Computed values

Y₂Pt₂Zn₁₅ (R3̄m, no. 166)
functional: r²SCAN
average Bader charge of Y: 1.69 e
average Bader charge of Pt: -1.07 e
average Bader charge of Zn: -0.08 e

C8H20N2O10 (P21/c)
functional: r2SCAN+rVV10
average Bader charge of C: 1.05 e
average Bader charge of H: 0.32 e
average Bader charge of O: -1.25 e
average Bader charge of N: -1.18 e

CeAcSbO₂ (I4mm, no. 107)
functional: r²SCAN
average Bader charge of Ce: 2.03 e
average Bader charge of Ac: 2.07 e
average Bader charge of Sb: -1.37 e
average Bader charge of O: -1.37 e

Na₂Au₃TlAs₂ (R3̄m, no. 166)
functional: r²SCAN
average Bader charge of Na: 0.85 e
average Bader charge of Au: -0.37 e
average Bader charge of Tl: 0.41 e
average Bader charge of As: -0.50 e

Y₂MgPdO₆ (R3̄, no. 148)
functional: r²SCAN
average Bader charge of Y: 2.24 e
average Bader charge of Mg: 1.75 e
average Bader charge of Pd: 1.48 e
average Bader charge of O: -1.29 e

SrGaMoO5 (C2/c)
functional: r2SCAN+U
average Bader charge of Sr: 1.66 e
average Bader charge of Ga: 1.93 e
average Bader charge of Mo: 2.72 e
average Bader charge of O: -1.26 e

TaNiRuZn (I4̄m2, no. 119)
functional: r²SCAN
average Bader charge of Ta: 1.30 e
average Bader charge of Ni: -0.46 e
average Bader charge of Ru: -0.96 e
average Bader charge of Zn: 0.13 e

MoSCl₃ (C2/c, no. 15)
functional: r2SCAN+U+rVV10
average Bader charge of Mo: 1.75 e
average Bader charge of S: -0.14 e
average Bader charge of Cl: -0.54 e

NbPd₁₄Ag (P4/mmm, no. 123)
functional: r²SCAN
average Bader charge of Nb: 1.59 e
average Bader charge of Pd: -0.12 e
average Bader charge of Ag: 0.16 e

SmCoSi (P4/nmm, no. 129)
functional: r²SCAN
average Bader charge of Sm: 1.33 e
average Bader charge of Co: -0.56 e
average Bader charge of Si: -0.77 e

ZrTiAuN (Cmcm, no. 63)
functional: r²SCAN
average Bader charge of Zr: 1.75 e
average Bader charge of Ti: 1.49 e
average Bader charge of Au: -1.28 e
average Bader charge of N: -1.96 e

C₁₃H₁₉F₂NO₅ (P1̄, no. 2)
functional: r2SCAN+rVV10
average Bader charge of C: 0.53 e
average Bader charge of H: 0.10 e
average Bader charge of O: -1.22 e
average Bader charge of N: -1.35 e
average Bader charge of F: -0.68 e

CsTlCaCl6 (P312)
functional: r2SCAN+rVV10
average Bader charge of Cs: 0.90 e
average Bader charge of Tl: 1.41 e
average Bader charge of Ca: 1.60 e
average Bader charge of Cl: -0.65 e

CsK2ZrCl8 (P2/m)
functional: r2SCAN+rVV10
average Bader charge of Cs: 0.89 e
average Bader charge of K: 0.87 e
average Bader charge of Zr: 2.45 e
average Bader charge of Cl: -0.63 e

CrVSe₅ (P2₁/m, no. 11)
functional: r2SCAN+rVV10
average Bader charge of Cr: 1.21 e
average Bader charge of V: 1.39 e
average Bader charge of Se: -0.52 e

CaCu₁₀Ag (Pmmm, no. 47)
functional: r²SCAN
average Bader charge of Ca: 1.40 e
average Bader charge of Cu: -0.15 e
average Bader charge of Ag: 0.06 e

ScPtSn (P6̄2c, no. 190)
functional: r²SCAN
average Bader charge of Sc: 1.64 e
average Bader charge of Pt: -1.77 e
average Bader charge of Sn: 0.14 e

RuPdAl₂ (Fm3̄m, no. 225)
functional: r²SCAN
average Bader charge of Ru: -2.23 e
average Bader charge of Pd: -1.79 e
average Bader charge of Al: 2.01 e

NaMnHfS₄ (Cm, no. 8)
functional: r²SCAN
average Bader charge of Na: 0.88 e
average Bader charge of Mn: 1.34 e
average Bader charge of Hf: 2.26 e
average Bader charge of S: -1.12 e

NaMn₂VF₈ (Cmmm, no. 65)
functional: r2SCAN+U
average Bader charge of Na: 0.91 e
average Bader charge of Mn: 1.67 e
average Bader charge of V: 2.13 e
average Bader charge of F: -0.80 e

LaAgGa2Al4 (P4/mmm)
functional: r²SCAN
average Bader charge of La: 1.42 e
average Bader charge of Ag: -2.69 e
average Bader charge of Ga: -1.70 e
average Bader charge of Al: 1.17 e

Er₂(CO₃)₃ (I2₁3, no. 199)
functional: r²SCAN
average Bader charge of Er: 2.31 e
average Bader charge of C: 2.39 e
average Bader charge of O: -1.31 e

Cs₂Cu₂TiSe₄ (P4₂/mcm, no. 132)
functional: r2SCAN+rVV10
average Bader charge of Cs: 0.78 e
average Bader charge of Cu: 0.35 e
average Bader charge of Ti: 1.61 e
average Bader charge of Se: -0.97 e

MgMnV5O12 (P1)
functional: r2SCAN+U
average Bader charge of Mg: 1.78 e
average Bader charge of Mn: 1.61 e
average Bader charge of V: 2.16 e
average Bader charge of O: -1.18 e